Calculated properties

crystal; symmetry; system; experimental value; method; remark; result
LiAl(SO3)2·10H2O; P1; -; -; r2SCAN+rVV10; -; energy of formation -1.28 eV/atom
C21N; P-1; -; -; HSE06; -; calculated band gap 0.23 eV
magnesium boride Mg5B2; R-3m; -; -; r2SCAN; -; volume 16.8 Å³/atom
Ti2O3; Fddd; (010) surface; Ti2O3 (R-3c): work function = 3.9 eV (single crystal, (10-12) face, UHV cleaved); r2SCAN; -; work function 2.88 eV
nickel indium germanide NiInGe; I41/acd; -; -; r2SCAN; -; energy of formation -0.15 eV/atom
Co5Ir2Ga intermetallic; Cmmm; -; -; r2SCAN; -; "shear modulus 78 GPa; Young's modulus 210 GPa"
potassium cobalt oxide KCoO2; P1; -; -; r2SCAN; -; bulk modulus 33 GPa
VNiSi; Pnma; double counting: fixed, bands: pbesol, kelvin: 600; -; PBEsol+DMFT at 600 K with a fixed double counting, paramagnetic; -; "paramagnet's gap by DMFT 0.0 eV; mass enhancement by DMFT 1.45; electronic heat capacity coefficient γ by DMFT, per formula unit 8.7 mJ/(mol K²); paramagnet's largest lasting local moment along one axis by DMFT 0.48 μB; largest instantaneous local moment along one axis by DMFT 1.97 μB"
tetragonal diiron boride; I4/mcm; (101) facet; -; r2SCAN; -; surface energy 2.63 J/m2
ordered Rb0.5Li0.5NO3; P212121; -; -; HSE06; -; calculated least direct gap 5.53 eV
K4CdAsP; P21/m; -; -; r2SCAN; -; "density 2.39 g/cm³; energy above competing phases 0 meV/atom; cohesive energy 2.05 eV/atom"
μ-Nb6Co7; -; -; -; r2SCAN; the magnetic order is undecided; net moment 0.00 μB/atom